We ran vdW-DF2 on TiTe3 (space group P4/mmm, #123) (+2% biaxial (110) strain at constant perpendicular cell length) and found that its magnetic moment is 0.5 μB per atom.
We ran PET-OMat-S (machine-learned potential) on NbNi2Rh3Al2 (space group P3m1, #156) and found that its lowest optical phonon at the zone centre (negative if imaginary) is 96.18 cm⁻¹.
We ran PET-OMat-S (machine-learned potential) on Ti2FeIr2PdTl2 (space group P-4m2) (remark: without LO-TO splitting) and found that its highest zone-center phonon is 241 cm⁻¹.
When Co2NiAgAl4 (space group Pmm2, #25) is calculated with PBEsol, the magnetic moment is 0.0 μB per atom.
When CsFeI2Br (space group C2/m, #12) (collinear up-up-down state) is calculated with HSE06, the largest spin moment on one atom is 3.506 μB and the energy relative to the parallel start is -0.563 meV per Fe atom.
When Mg2SnS4 (space group I-42m, #121) (biaxially strained by +3.6% in the (100) plane) is calculated with HSE06+BSE, the binding energy of the lowest direct exciton is 0.633 eV, the energy of the lowest bright exciton is 2.906 eV and the refractive index at 589 nm with excitons is 2.345.
We ran r2SCAN on PtCoSn (space group C2/m) (remark: doubtful: it includes the strain energy of another functional's geometry) and found that its formation energy is -0.1 eV per atom.
When Ta2Zn3Al3 (space group Pmmm, #47) (constrained to the Hf2Zn3Al3 lattice) is calculated with PBEsol, the density of states within about 0.2 eV of the Fermi level is 0.366 states/eV per atom.
We ran PET-OMAD-S+D3(BJ) (machine-learned potential) on ordered AgZnAl0.5Ga0.5Se3 (space group P1, #1) and found that its bulk modulus is 65 GPa.
We ran optPBE-vdW on Pu2O2S (space group P-3m1, #164) (under uniaxial strain of +1.6% in the [0001] direction) and found that its largest spin moment on one atom is 4.969 μB, its energy relative to the unstrained cell is 1.670 meV/atom and its uniaxial stress, positive in tension is 2.014 GPa.
When MoAgCl6 (space group R-3, #148) is calculated with PBEsol, the density of states within about 0.2 eV of the Fermi level is 0.558 states/eV per atom, the spin polarisation near the Fermi level is 96.95 %, the shear modulus (Hill average) is 11.34 GPa, the Young's modulus (Hill average) is 29.47 GPa, the elastic constant C11 is 38.01 GPa and the elastic constant C12 is 15.10 GPa.
When Pd2PtAuZn (space group Cmcm, #63) is calculated with HSE12s, the calculated band gap is 0.0 eV.
When ordered PtTe0.5Se0.5 (space group P4/mmm, #123) is calculated with sX-LDA, the density of states within about 0.2 eV of the Fermi level is 0.403 states/eV per atom and the mean Fermi velocity is 13.21 10⁵ m/s.
When Co7Ag (space group P-6m2, #187) is calculated with PBEsol, the formation energy is 0.2 eV per atom.
When Ni8AgAu3 (space group P-6m2, #187) (constrained to the Ni8AgIn3 lattice) is calculated with HLE17, the magnetic moment is 0.3 μB per atom.
When HfZr2S3Se3 (space group R3, #146) (under uniaxial strain of -1% in the [11-20] direction) is calculated with rev-vdW-DF2, the volume is 23 Å³ per atom.
We ran PET-OMat-S (machine-learned potential) on MoTiSiC3 (space group P3m1, #156) (remark: without LO-TO splitting) and found that its highest zone-center phonon is 750 cm⁻¹.
We ran LDA on C14H14Cl2N2OHg (space group P-1, #2) (remark: doubtful: it includes the strain energy of another functional's geometry) and found that its formation energy is -0.2 eV per atom.
When Co3RhNi2 (space group P3m1) is calculated with r2SCAN, the magnetic moment is 1.3 μB per atom.
When Na4AuH3 (space group Fmmm, #69) is calculated with PBEsol, the hole mass (harmonic mean over directions) is 0.585 m_e.
When K3InH2F4 (space group C2/m, #12) is calculated with HSE06+BSE, the binding energy of the lowest direct exciton is 1.601 eV, the energy of the lowest bright exciton is 5.053 eV and the refractive index at 589 nm with excitons is 1.601.
When Gd2WO6 (space group I-42m) is calculated with CHGNet 0.3.0 (machine-learned potential), the lowest optical phonon at the zone centre (negative if imaginary) is 48.44 cm⁻¹.
When Zr2AuZn3 (space group R-3m, #166) is calculated with PBEsol, the volume is 17 Å³ per atom.
We ran r2SCAN on BaAlBO3F2 (space group P63/m, #176) (under 8 GPa) and found that its electron effective mass is 0.96 electron masses.
We ran PBEsol on MnAl3 (space group P42/mnm, #136) (biaxially strained by -0.8% in the (001) plane) and found that its strain normal to the (001) plane is 1.025 %.
We ran PBEsol on MgMnZn2N (space group P4/mmm) (remark: not the ground state) and found that its volume is 14 Å³ per atom.
We ran MS0 on AgNCO (space group Cmcm, #63) (remark: doubtful: it includes the strain energy of another functional's geometry) and found that its formation energy is 0.5 eV per atom.
When ZnNi3S4 (space group P-43m, #215) is calculated with SOGGA, the calculated band gap is 0.0 eV.
When Na2Mn3Cl8 (space group R-3m, #166) (parallel magnetic moments) is calculated with HSE06, the magnetic moment is 1.2 μB per atom.
When PtPd3Ni4 (space group I4/mmm, #139) is calculated with PET-OMat-S (machine-learned potential), the elastic constant C44 is 105.7 GPa, the Poisson's ratio (Hill average) is 0.331, the longitudinal speed of sound in a polycrystal is 4.867 km/s, the transverse speed of sound in a polycrystal is 2.449 km/s and the elastic Debye temperature is 345.8 K.
We ran HSE06+D3(BJ) on C8H18N2O4 (space group C2/m, #12) (under 4 GPa) (remark: without LO-TO splitting) and found that its highest zone-center phonon is 3215 cm⁻¹.
We ran DD-PBE0 on Mg3Al2P4 (space group C2/c, #15) (under 6 GPa) and found that its calculated band gap is 1.7 eV.